First-principles data

Crystal	Space group	Case	Method	Electron affinity [eV]	experimental value
ordered In₀.₂Al₀.₈Sb (100) surface	Imm2, #44	8.9 Å thick	PBE	3.99	-
NaSrAs (10-10) surface	P-62m, #189	6.7 Å thick	WC	1.85	-
GeSi₂N₄ (010) surface	P2₁/m, #11	7.4 Å thick	HSE06@PBE	4.37	-
MgZnO2	C2/m	(010) surface, 4.5 Å film	r2SCAN	3.93	-
InGa₃C₃ (11-20) surface	P-6m2, #187	3.4 Å thick	WC	4.00	-
Pb₅S₃SeTe (11-20) surface	R3m, #160	8.6 Å thick	PBE	3.46	-
CuBiTeSe (010) surface	Pmc2₁, #26	8.7 Å thick	PBE	4.45	-
ordered Ge₀.₇₅Si₀.₂₅ (100) surface	C2/m, #12	19.5 Å thick hydrogen-passivated film	vdW-DF	3.80	-
ordered CdS₀.₂Te₀.₈ (11-20) surface	R3m, #160	4.5 Å thick	PBEsol	3.49	-
LaSi₂NbO₈ (100) surface	I-4m2, #119	10.3 Å thick	PBE	4.59	-
α-quartz SiO2	P3221	(10-10) surface, 11.4 Å film	revPBE+D3(BJ)	4.58	SiO2 (amorphous): electron affinity = 0.9 eV (300 K, approximate)
YSc₂AlN₄ (010) surface	C2/m, #12	4.8 Å thick	PBEsol	2.74	-
GeSi5	Imm2	(010) surface, 17.4 Å film, hydrogen-capped	PBE0@PBE	3.18	-
InAl₂BP₄ (11-20) surface	P3m1, #156	3.8 Å thick	PBE0@PBE	3.22	-
YScN₂ (010) surface	C2/m, #12	5.0 Å thick	LDA	2.80	-
ordered Na₀.₇₅Li₀.₂₅S (11-20) surface	P-6m2, #187	8.6 Å thick	LDA	2.98	-